First-principles data

compound & space group & theory & result \\
\hline
CaSn2N2 & R-3m & r2SCAN+rVV10 & average phonon frequency of the Ca atoms 238 cm-1; average phonon frequency of the Sn atoms 125 cm-1; average phonon frequency of the N atoms 413 cm-1 \\
C6H16Br4Cu2N2 & P21/c & r2SCAN+rVV10 & average phonon frequency of the N atoms 797 cm-1; average phonon frequency of the H atoms 1706 cm-1; average phonon frequency of the Cu atoms 86 cm-1; average phonon frequency of the C atoms 829 cm-1; average phonon frequency of the Br atoms 97 cm-1 \\
GdFe4B & P6/mmm & DFT (r2SCAN) & average phonon frequency of the Gd atoms 113 cm-1; average phonon frequency of the Fe atoms 214 cm-1; average phonon frequency of the B atoms 489 cm-1 \\
SrMg2Al2N4 & Cm & DFT (r2SCAN) & average phonon frequency of the Sr atoms 133 cm-1; average phonon frequency of the Mg atoms 357 cm-1; average phonon frequency of the Al atoms 414 cm-1; average phonon frequency of the N atoms 520 cm-1 \\
Cu2ZnO4 & Fd-3m & DFT (r2SCAN) & average phonon frequency of the Cu atoms 265 cm-1; average phonon frequency of the Zn atoms 186 cm-1; average phonon frequency of the O atoms 459 cm-1 \\
cubic Laves phase YbCo2 & - & DFT (r2SCAN) & average phonon frequency of the Yb atoms 98 cm-1; average phonon frequency of the Co atoms 163 cm-1 \\
Na3Mg2P5O16 & P2/c & DFT (r2SCAN) & average phonon frequency of the Na atoms 174 cm-1; average phonon frequency of the Mg atoms 313 cm-1; average phonon frequency of the P atoms 645 cm-1; average phonon frequency of the O atoms 526 cm-1 \\
Zr2CN & P4/mmm & DFT (r2SCAN) & average phonon frequency of the Zr atoms 204 cm-1; average phonon frequency of the C atoms 542 cm-1; average phonon frequency of the N atoms 464 cm-1 \\
NiIrSbO6 & P42nm & r2SCAN+U & average phonon frequency of the Ni atoms 245 cm-1; average phonon frequency of the Ir atoms 211 cm-1; average phonon frequency of the Sb atoms 227 cm-1; average phonon frequency of the O atoms 489 cm-1 \\
Na3SmBr6 & R-3 & r2SCAN+rVV10 & average phonon frequency of the Na atoms 145 cm-1; average phonon frequency of the Sm atoms 108 cm-1; average phonon frequency of the Br atoms 89 cm-1 \\
AsSBr & P21/c & r2SCAN+rVV10 & average phonon frequency of the As atoms 161 cm-1; average phonon frequency of the S atoms 244 cm-1; average phonon frequency of the Br atoms 98 cm-1 \\
SbSe2 & C2/m & r2SCAN+rVV10 & average phonon frequency of the Sb atoms 101 cm-1; average phonon frequency of the Se atoms 132 cm-1 \\
CaLa2ZrO6 & R3 & DFT (r2SCAN) & average phonon frequency of the Ca atoms 254 cm-1; average phonon frequency of the La atoms 128 cm-1; average phonon frequency of the Zr atoms 230 cm-1; average phonon frequency of the O atoms 368 cm-1 \\
Cs2Sn(IO3)6 & R-3 & DFT (r2SCAN) & average phonon frequency of the Cs atoms 71 cm-1; average phonon frequency of the Sn atoms 202 cm-1; average phonon frequency of the I atoms 191 cm-1; average phonon frequency of the O atoms 402 cm-1 \\
karrooite (magnesium dititanate) & - & DFT (r2SCAN) & average phonon frequency of the Mg atoms 329 cm-1; average phonon frequency of the Ti atoms 320 cm-1; average phonon frequency of the O atoms 446 cm-1 \\
KGaCl4 & Pnna & r2SCAN+rVV10 & average phonon frequency of the K atoms 108 cm-1; average phonon frequency of the Ga atoms 196 cm-1; average phonon frequency of the Cl atoms 166 cm-1 \\
Rb2Sr2(CO3)3 & I213 & DFT (r2SCAN) & average phonon frequency of the Rb atoms 85 cm-1; average phonon frequency of the Sr atoms 133 cm-1; average phonon frequency of the C atoms 1006 cm-1; average phonon frequency of the O atoms 472 cm-1 \\
Ba2Ta15O32 & R-3 & DFT (r2SCAN) & average phonon frequency 348 cm-1; Debye characteristic temperature from the first moment of the phonon spectrum 668 K; maximum phonon gap width Δω_max 82 cm-1; vibrational zero-point energy 64.8 meV atom⁻¹; isochoric specific heat capacity (298 K) 0.269 J/g·K \\
KVO3 & Pbcm & DFT (r2SCAN) & average phonon frequency of the K atoms 116 cm-1; average phonon frequency of the V atoms 404 cm-1; average phonon frequency of the O atoms 416 cm-1 \\
MnSnO4 & I-4m2 & r2SCAN+U & average phonon frequency of the Mn atoms 299 cm-1; average phonon frequency of the Sn atoms 219 cm-1; average phonon frequency of the O atoms 449 cm-1 \\
full-Heusler Co2FeAl & - & DFT (r2SCAN) & average phonon frequency of the Co atoms 228 cm-1; average phonon frequency of the Fe atoms 238 cm-1; average phonon frequency of the Al atoms 330 cm-1 \\
IrAsTe & P213 & DFT (r2SCAN) & average phonon frequency of the Ir atoms 148 cm-1; average phonon frequency of the As atoms 214 cm-1; average phonon frequency of the Te atoms 169 cm-1 \\
Tl4HgBr6 & P4/mnc & r2SCAN+rVV10 & average phonon frequency of the Tl atoms 42 cm-1; average phonon frequency of the Hg atoms 61 cm-1; average phonon frequency of the Br atoms 86 cm-1 \\
CuFeP2O7 & P1 & r2SCAN+U & average phonon frequency 468 cm-1; Debye characteristic temperature from the first moment of the phonon spectrum 897 K; maximum phonon gap width Δω_max 195 cm-1; vibrational zero-point energy 87.0 meV atom⁻¹; isochoric specific heat capacity (298 K) 0.628 J/g·K \\